We ran r2SCAN on Rb3NiO2 [No. 136] (+0.75% uniaxial strain along [110]) and found that its theoretical band gap is 0.00 eV.